First-principles data

FrLi2H3 (Cmcm) was studied in r²SCAN, where its electron density of states mass equals 0.71 m_e, its effective density of conduction states at 300 K equals 1.5e+19 per cm³, its distance to the next conduction band equals 0.00 eV, its hole mass equals 2.9 m_e, its hole density of states mass equals 6.8 m_e and its effective density of valence states at 300 K equals 4.5e+20 per cm³.
Within r²SCAN, La3CuAl (C2/m) is found to have an elastic constant (C46) of 5.7 GPa.
Within r²SCAN, BaCu3Si (P4/nmm) is found to have a nearest neighbours (Cu–Si) of 2.40 Å and a nearest neighbours (Ba–Cu) of 3.26 Å.
LuCrB4 (Pbam) was studied in r²SCAN, where its electrons per atom (filled shells, B 2p) equals 2.5 and its band centre from the Fermi level (filled shells, B 2p) equals -4.69 eV.
Within r2SCAN+rVV10, HfGeTe (P4/nmm) is found to have a wavelength (dip in reflectance) of 720 nm and a reflectance (dip in reflectance) of 32 %.
Within r²SCAN, Cu4In3Sn (Pmm2) is found to have a mean Bader charge (Cu) of -0.32 e, a mean Bader charge (In) of 0.35 e and a mean Bader charge (Sn) of 0.23 e.
RbLaSnS4 (P2_1/m) was studied in r2SCAN+rVV10, where its energy above hull equals 31 meV/atom, its cohesive energy equals 4.47 eV/atom, its density equals 3.86 g/cm³ and its formation energy with spin-orbit coupling equals -1.489 eV/atom.
Cs2CoFeS4 (Fddd) was studied in r2SCAN+rVV10, where its nearest neighbours (Co–S) equals 2.20 Å, its nearest neighbours (Fe–S) equals 2.22 Å and its nearest neighbours (Cs–S) equals 3.53 Å.
CaHfTaIr2 (I-4m2) was studied in r²SCAN, where its states at Fermi level with spin-orbit coupling equals 0.56 per eV per atom and its cohesive energy with spin-orbit coupling equals 6.41 eV/atom.
Ba4Pa3VO12 (Im-3m) was studied in r²SCAN, where its permittivity at 633 nm (ε1) equals 5.1 and its permittivity at 633 nm (ε2) equals 2.2.
Within r²SCAN, Ba3Pd8Au (R3m) is found to have a mean interband ε2 from 800 to 2500 nm of 22.
Iridium-193 Mössbauer spectra of Cr2Ru5Ir (Amm2) was studied in r²SCAN, where its isomer shift against Ir metal (Ir) equals 1.30 mm/s.
SrLaNi2Sb2 (P-3m1) was studied in r²SCAN (remark: metallic, and in good metals electrons carry most of the heat), where its bulk over shear modulus equals 2.24, its longitudinal sound speed equals 4.17 km/s, its transverse sound speed equals 2.21 km/s, its mean sound speed equals 2.47 km/s, its Debye temperature equals 252 K and its minimum lattice thermal conductivity equals 0.56 W/(m K).
Within r²SCAN, SrCaFe2As2F2 (P4mm) is found to have an elastic constant (C11) of 133 GPa, an elastic constant (C12) of 39.5 GPa, an elastic constant (C13) of 47.3 GPa, an elastic constant (C33) of 93.6 GPa, an elastic constant (C44) of 43.2 GPa and an elastic constant (C66) of 44.9 GPa.
Cs2SrP4O12 (I-4) was studied in r2SCAN + SOC, where its valence spin splitting equals 5 meV and its conduction spin splitting equals 0.00 meV.
Na2Ga2O3 (C2/m) was studied in r²SCAN, where its nearest neighbours (Ga–O) equals 1.90 Å and its nearest neighbours (Na–O) equals 2.27 Å.
Within r2SCAN+U, NaCo2AlF8 (P2/m) is found to have a nearest neighbours (Al–F) of 1.80 Å, a nearest neighbours (Co–F) of 2.01 Å and a nearest neighbours (Na–F) of 2.11 Å.
Within r²SCAN, Pd14CuSn (Amm2) is found to have a field gradient Vzz (Cu) of 3.41 ×10²¹ V/m², a field gradient's asymmetry (Cu) of 0.07, a quadrupole coupling size (Cu) of 18.1 MHz, a highest NQR line (Cu) of 9.07 MHz, a field gradient Vzz (Sn) of 3.82 ×10²¹ V/m² and a field gradient's asymmetry (Sn) of 0.83.
Within r²SCAN, Y2MgIr3Si4 (P-4m2) is found to have a nearest neighbours (Ir–Si) of 2.35 Å, a nearest neighbours (Mg–Si) of 2.54 Å and a nearest neighbours (Y–Si) of 3.13 Å.
Within HSE06, PdCrSnO6 (P4_2nm) is found to have a calculated least direct gap of 2.33 eV and a calculated band gap with spin-orbit coupling of 2.25 eV.
Within r²SCAN, Ca3(BO3)As (P6_3/mmc) is found to have a gap slope with pressure of 74.2 meV/GPa, a calculated gap slope with log volume of -5.05 eV, a calculated least direct gap slope with log volume of -5.05 eV and a hydrostatic bulk modulus of 68.0 GPa.
In the lab, ThO2 (Fm-3m) shows a Poisson's ratio of 0.284 (single crystal). In the lab, ThO2 (cubic, Fm-3m) shows a Young's modulus of 240 GPa. In the lab, ThO2 (face-centered cubic, Fm-3m) shows a density of 10 g/cm³ (298 K, x-ray). In the lab, ThO2 (fluorite, Fm-3m) shows a shear modulus of 100 GPa and a bulk modulus of 193 GPa. Within r²SCAN, thoria (ThO2) (Pnma) is found to have a shear modulus of 70.8 GPa, a Young's modulus of 186 GPa, a Poisson ratio of 0.32, a density of 10.6 g/cm³, a hydrostatic bulk modulus of 169 GPa and a universal anisotropy index of 0.47.
K3ScU2O9 (P-3m1) was studied in r2SCAN shifted to the HSE06 gap + SOC, where its refractive index at long wavelengths equals 2.03, its electronic permittivity equals 4.12, its refractive index at 589 nm equals 2.10, its birefringence at long wavelengths equals 0.012, its birefringence at 589 nm equals 0.016 and its Abbe number equals 21.
LaAc4S5 (I4/m) was studied in r2SCAN+rVV10, where its nearest neighbours (La–S) equals 2.98 Å and its nearest neighbours (Ac–S) equals 3.01 Å.